Computed values

Within rev-vdW-DF2, CrB-type scandium monosilicide is found to have a shortest Sc-Sc distance of 3.298 Å, a shortest Sc-Si distance of 2.753 Å and a shortest Si-Si distance of 2.443 Å.